Calculated properties

1. Rb2CdGeBr6 in R-3: r2SCAN+rVV10 electron mass (in the ab plane) 0.31 m_e, electron mass (along c) 0.32 m_e
2. BaAgP in No. 194: r2SCAN+rVV10 electron mass (in the ab plane) 0.43 m_e, electron mass (along c) 0.92 m_e
3. Na2CdGe2S6 in Cc: r2SCAN electron mass (along b) 0.49 m_e, electron mass (along a) 0.62 m_e, electron mass (normal to the ab plane) 1.4 m_e
4. PbGa₂NpBr₈ in No. 10: r2SCAN+rVV10 electron mass (at 13° from [10−1]) 14 m_e, electron mass (at 16° from [101]) 17 m_e
5. Ag₂ZnMnO₄ in No. 10: r2SCAN+U electron mass (along b) 0.67 m_e, electron mass (at 6° from the normal to the ab plane) 2.8 m_e, electron mass (at 6° from a) 5.2 m_e
6. Na9O2Br3 in P-3m1: r2SCAN electron mass (in the ab plane) 0.64 m_e, electron mass (along c) 0.19 m_e
7. Ba₂Tb₂Cu₂Ti₂O₁₁ in No. 123: r2SCAN electron mass (in the ab plane) 0.70 m_e, electron mass (along c) 46 m_e
8. BaMoAsO₆ in No. 149: r2SCAN+U electron mass (in the ab plane) 5.2 m_e, electron mass (along c) 35 m_e
9. Ca₃Ti₂O₇ in No. 139: r2SCAN electron mass (in the ab plane) 0.43 m_e
10. Ca₂MnCl₆ in No. 58: r2SCAN+U+rVV10 electron mass (along b) 2.4 m_e, electron mass (along c) 3.1 m_e, electron mass (along a) 6.6 m_e
11. Ti4V(PO4)6 in R-3: r2SCAN+U electron mass (in the ab plane) 28 m_e, electron mass (along c) 7.8 m_e
12. CrFeP in No. 62: r2SCAN electron mass (along c) 3.7 m_e, electron mass (along b) 4.9 m_e, electron mass (along a) 10 m_e
13. CH₇CuN₉ in No. 15: r2SCAN+rVV10 electron mass (at 9° from a) 18 m_e, electron mass (along b) 26 m_e
14. C20H14S2 in P-1: r2SCAN+rVV10 electron mass (at 15° from [110]) 5.0 m_e, electron mass (at 8° from c) 9.2 m_e
15. AgScGeS₃ in No. 63: r2SCAN electron mass (along a) 0.26 m_e, electron mass (along c) 0.64 m_e, electron mass (along b) 2.3 m_e
16. HfSnSe₃ in No. 62: r2SCAN+rVV10 electron mass (along b) 0.21 m_e, electron mass (along c) 7.8 m_e, electron mass (along a) 11 m_e
17. Ag₂MgCl₆ in No. 14: r2SCAN+rVV10 electron mass (at 18° from [10−1]) 1.8 m_e, electron mass (along b) 2.1 m_e, electron mass (at 20° from [101]) 24 m_e
18. Y₄Cu₆MnS₁₀ in No. 2: r2SCAN electron mass (at 16° from [10−1]) 0.83 m_e, electron mass (at 16° from the normal to the ac plane) 1.1 m_e, electron mass (at 14° from [101]) 2.1 m_e
19. LiCm(CO3)2 in C2/c: r2SCAN electron mass (at 12° from the normal to the bc plane) 13 m_e, electron mass (along b) 16 m_e, electron mass (at 12° from c) 20 m_e
20. Sr₂Ag₂F₇ in No. 12: r2SCAN electron mass (at 10° from [10−1]) 29 m_e, electron mass (along b) 45 m_e
21. CsNaAgAs in No. 11: r2SCAN+rVV10 electron mass (along b) 0.14 m_e, electron mass (at 12° from [10−1]) 0.67 m_e, electron mass (at 14° from [101]) 0.83 m_e
22. Cs₂Rb₄Be₂O₅ in No. 12: r2SCAN electron mass (along b) 0.39 m_e, electron mass (at 9° from the normal to the bc plane) 0.40 m_e, electron mass (at 9° from c) 0.42 m_e
23. TlNCl in No. 71: r2SCAN+rVV10 electron mass (along b) 1.3 m_e, electron mass (along a) 1.3 m_e
24. CsSb2O4(PO4) in C2/m: r2SCAN electron mass (at 4° from a) 0.38 m_e, electron mass (along b) 0.43 m_e, electron mass (at 4° from the normal to the ab plane) 0.57 m_e